First-principles data

CoPtSi$_2$ (space group Pmc2$_1$, #26), (001) in-plane biaxial strain of +1.5% by MACE-MPA-0 (machine-learned potential) => ΔE vs. the undeformed cell 5.892 meV per atom, direction-averaged in-plane stress σ$_{ip}$ (positive for tension) 4.598 GPa
HfTiGeSi$_3$ (space group C2, #5), +1% strain along [100], no Poisson relaxation by PET-OMAD-S (machine-learned potential) => ΔE vs. the undeformed cell 1.246 meV per atom, σ$_{uniaxial}$ (tensile > 0) 2.579 GPa
Nb$_3$VC$_2$ (space group P3m1, #156), shear strain of +3% between the [1-100] and [11-20] directions by PBE => ΔE vs. the undeformed cell 4.732 meV per atom, shear component of the stress tensor 3.785 GPa
NbMoS$_4$ (space group P-3m1, #164), (0001) in-plane biaxial strain of +0.8% by r2SCAN+D3(BJ) => ΔE vs. the undeformed cell 1.860 meV per atom, direction-averaged in-plane stress σ$_{ip}$ (positive for tension) 2.103 GPa
ordered Zr$_{0.75}$Hf$_{0.25}$O$_2$ (space group Amm2, #38), (001) in-plane biaxial strain of +1.5%, no out-of-plane cell relaxation by MACE-MPA-0+D3(BJ) (machine-learned potential) => ΔE vs. the undeformed cell 8.901 meV per atom, direction-averaged in-plane stress σ$_{ip}$ (positive for tension) 8.055 GPa
ordered Mg$_{0.5}$Zn$_{0.5}$O (space group Cm, #8), -2% uniaxial strain parallel to [100] by rigid-ion Morse (force field) => ΔE vs. the undeformed cell 1.153 meV per atom, σ$_{uniaxial}$ (tensile > 0) -1.504 GPa
CsCl-type rubidium iodide, (001) in-plane biaxial strain of -1% by PET-MAD-S 1.6+D3(BJ) (machine-learned potential) => ΔE vs. the undeformed cell 1.060 meV per atom, direction-averaged in-plane stress σ$_{ip}$ (positive for tension) -0.402 GPa
K4SbTaO6 (space group P3), -4.5% uniaxial strain along [0001] by PBE => ΔE vs. the undeformed cell 13.93 meV per atom, σ$_{uniaxial}$ (tensile > 0) -5.895 GPa
CdGeAs$_2$ (cadmium germanium arsenide) (space group Aem2, #39), (100) in-plane biaxial strain of +1.6%, no out-of-plane cell relaxation by PBEsol => ΔE vs. the undeformed cell 5.203 meV per atom, direction-averaged in-plane stress σ$_{ip}$ (positive for tension) 2.085 GPa
Ga4TeSeS2 (space group P3m1, #156), under biaxial strain of -1% in the (0001) plane by LDA => ΔE vs. the undeformed cell 1.763 meV per atom, direction-averaged in-plane stress σ$_{ip}$ (positive for tension) -1.223 GPa
alpha′-CoFe, +1.6% uniaxial strain parallel to [001] by SevenNet-l3i5 (machine-learned potential) => ΔE vs. the undeformed cell 0.072 meV per atom, σ$_{uniaxial}$ (tensile > 0) 0.103 GPa
Hf$_3$Nb$_3$CrN$_7$ (space group Cm, #8), (010) in-plane biaxial strain of -1.5% by SevenNet-0 (machine-learned potential) => ΔE vs. the undeformed cell 5.717 meV per atom, direction-averaged in-plane stress σ$_{ip}$ (positive for tension) -5.369 GPa
TiAsCl (space group P3m1, #156), (0001) in-plane biaxial strain of +3%, no out-of-plane cell relaxation by PBE+D3(BJ) => ΔE vs. the undeformed cell 11.66 meV per atom, direction-averaged in-plane stress σ$_{ip}$ (positive for tension) 3.423 GPa
BaCaMg4As4 (space group P2/m), -1.6% biaxial strain in the (001) plane by PET-OMAD-S (machine-learned potential) => ΔE vs. the undeformed cell 3.907 meV per atom, direction-averaged in-plane stress σ$_{ip}$ (positive for tension) -1.625 GPa
ordered GeS$_{0.5}$Te$_{0.5}$ (space group Pm, #6), (100) in-plane biaxial strain of +0.8% by PET-OMat-S (machine-learned potential) => ΔE vs. the undeformed cell 0.416 meV per atom, direction-averaged in-plane stress σ$_{ip}$ (positive for tension) 0.306 GPa
Bi$_2$Sb$_2$Se$_3$Te$_3$ (space group Cm, #8), shear strain of +3.38% between the [001] and [010] directions by PET-OMAD-S+D3(BJ) (machine-learned potential) => ΔE vs. the undeformed cell 2.347 meV per atom, shear component of the stress tensor 0.790 GPa
ordered Mg$_2$Si$_{0.5}$Ge$_{0.5}$ (space group P4/mmm, #123), -3% uniaxial strain parallel to [100] by PBE => ΔE vs. the undeformed cell 6.426 meV per atom, σ$_{uniaxial}$ (tensile > 0) -3.060 GPa
WO3 (space group Pm-3m), -3% uniaxial strain along [110] by PBE => ΔE vs. the undeformed cell 9.249 meV per atom, σ$_{uniaxial}$ (tensile > 0) -7.068 GPa
GeSi3 (space group R3m), +1% biaxial strain in the (0001) plane by Tersoff (force field) => ΔE vs. the undeformed cell 2.635 meV per atom, direction-averaged in-plane stress σ$_{ip}$ (positive for tension) 2.019 GPa
NbReS$_2$Se$_2$ (space group R3m, #160), (0001) in-plane biaxial strain of +3% by PBE+D3(BJ) => ΔE vs. the undeformed cell 20.40 meV per atom, direction-averaged in-plane stress σ$_{ip}$ (positive for tension) 5.770 GPa
YInN$_2$ (space group P4/nmm, #129), -1.6% uniaxial strain parallel to [110] by PBE => ΔE vs. the undeformed cell 2.520 meV per atom, σ$_{uniaxial}$ (tensile > 0) -3.605 GPa
Ti$_2$Hf$_3$Nb$_2$C$_7$ (space group Imm2, #44), (001) in-plane biaxial strain of +0.75% by MACE-MPA-0 (machine-learned potential) => ΔE vs. the undeformed cell 2.318 meV per atom, direction-averaged in-plane stress σ$_{ip}$ (positive for tension) 4.235 GPa
Ge$_3$C (space group P6$_3$mc, #186), (0001) in-plane biaxial strain of +2.25% by MACE-MPA-0 (machine-learned potential) => ΔE vs. the undeformed cell 9.564 meV per atom, direction-averaged in-plane stress σ$_{ip}$ (positive for tension) 3.914 GPa
ScTaO4 (space group I-4m2), -3% uniaxial strain along [100] by PET-OMat-S (machine-learned potential) => ΔE vs. the undeformed cell 11.41 meV per atom, σ$_{uniaxial}$ (tensile > 0) -8.894 GPa